1. iron palladium (FePd) (R-3m, No. 166): MEAM (force field) θD^el 308.5 K
2. MoCoSi (F-43m): DFT (PBE) θD^el 467.2 K